{"compound": "CdAl2HfO6", "space_group": "No. 164", "method": "MACE-MPA-0 (machine-learned potential)", "cell volume per atom [Å^3/atom]": 11.4}
{"compound": "W2SSe3", "space_group": "P21/m", "system": "sheet, 1 layer", "method": "HSE06@PBE", "calculated band gap [eV]": 2.19}
{"compound": "InGaSe2", "space_group": "No. 8", "system": "2D sheet, 2 monolayers", "method": "PBE+D3(BJ)", "E_vac − E_VBM [eV]": 5.54}
{"compound": "TaWMoAsP2", "space_group": "Cm", "method": "SevenNet-l3i5 (machine-learned potential)", "K_0 [GPa]": 183}
{"compound": "PbO", "system": "neutral O vacancy in a sheet, 36-atom cell", "method": "HSE06", "electron affinity [eV]": 1.80}
{"compound": "arsenic triselenide", "space_group": "No. 12", "system": "2D sheet, 1-layer", "method": "LDA", "energy of cleavage [J/m^2]": 0.34}
{"compound": "ZrRuNiSi2", "space_group": "No. 119", "system": "neutral vacant silicon site (Va(Si)), 25-atom supercell", "method": "PBE", "near-Fermi-level density of states (DOS, window half-width ≈ 0.4 eV) [states/eV per atom]": 0.608}
{"compound": "tantalum pentoxide (010)", "space_group": "No. 65", "system": "t_film = 19.5 Å", "method": "PBE", "E_vac − E_VBM [eV]": 5.63}
{"compound": "Na4Br3Cl", "space_group": "No. 123", "system": "neutral xenon in an interstitial position (Xe(i)), in-plane strain: +1% biaxial, plane: (001), cell size: 32 atoms, μ_i = μ_i(pure element)", "method": "PBEsol", "E_f [eV]": 2.47}
{"compound": "Ge7Si5", "space_group": "No. 8", "system": "indium on the silicon site (In(Si)) (site 5 of 5), dopant: In, 10%", "method": "LDA", "calculated energy of the lowest unoccupied state relative to the highest occupied state [eV]": 0.000}
{"compound": "Li3AsO4", "space_group": "Pmn21", "system": "neutral O vacancy (site 3 of 3), 32-atom cell, from the pure elements", "method": "PBE", "remark": "doubtful: it includes the strain energy of another functional's geometry", "E_f [eV]": 2.99}
{"compound": "Cd2ZnTe3", "space_group": "No. 156", "method": "GLLB-SC", "calculated band gap [eV]": 1.42}
{"compound": "SnGeSi2O8", "space_group": "No. 1", "method": "PBEsol", "mass density [g/cm^3]": 3.057, "average nearest-neighbour interatomic distance [Å]": 1.691, "lattice parameter a [Å]": 5.168, "b lattice parameter [Å]": 5.199, "length of lattice vector c [Å]": 8.701, "average nearest-neighbor distance around Ge (CN = 4) [Å]": 1.752}
{"compound": "zinc germanium nitride (010)", "space_group": "No. 14", "system": "t_film = 6.4 Å", "method": "PBEsol", "average nearest-neighbour interatomic distance [Å]": 1.840, "slab thickness between the outermost nuclei [Å]": 4.889, "smallest interatomic separation [Å]": 1.745}
{"compound": "Ba2Ca2TiRuO8", "space_group": "No. 38", "method": "HSE06", "net spin moment [Bohr magnetons per atom]": 0.14}
{"compound": "InGa2As3", "space_group": "P3m1", "system": "(11-20) surface, 6.2 Å film", "method": "PBEsol", "surface energy per unit area [J/m^2]": 0.64}
{"compound": "Ca2WSeO8", "space_group": "No. 82", "method": "PBE", "mean clamped-ion dielectric constant": 3.555, "static refractive index n(0) averaged over directions": 1.885, "refractive index difference n_e − n_o": -0.018}
{"compound": "MgCdAsCl", "space_group": "P3m1", "system": "(11-20) surface, 4.4 Å film", "method": "HSE06", "calculated minimum direct energy gap [eV]": 2.329}
{"compound": "CrSiTeS2", "system": "2D sheet", "method": "LDA", "remark": "not the ground state; doubtful: it includes the strain energy of another functional's geometry", "E_form [eV atom⁻¹]": -0.44}
{"compound": "ruthenium", "method": "LDA", "near-Fermi-level density of states (DOS, window half-width ≈ 0.2 eV) [states/eV per atom]": 0.776}
{"compound": "Ga3As2Sb", "space_group": "I-4m2", "method": "HSE06", "remark": "doubtful: the result may owe much to the strain of another method's geometry", "calculated minimum direct energy gap [eV]": 0.593}
{"compound": "CdAlInTe4", "space_group": "I-4", "method": "r2SCAN", "remark": "doubtful: it includes the strain energy of another functional's geometry", "E_form [eV atom⁻¹]": -0.55}
{"compound": "aluminum nitride (110)", "space_group": "No. 225", "system": "t_film = 15.7 Å", "measured": "AlN (P63mc): ionisation energy 9.5 eV (air-exposed epitaxial film, unchanged after sputter and anneal, synchrotron ARUPS)", "method": "BLYP", "E_vac − E_VBM [eV]": 4.33}
{"compound": "D022-TiGa3", "space_group": "I4/mmm", "system": "(100) surface, 9.5 Å film", "method": "PBE", "average nearest-neighbour interatomic distance [Å]": 2.705, "slab thickness between the outermost nuclei [Å]": 7.855, "smallest interatomic separation [Å]": 2.653}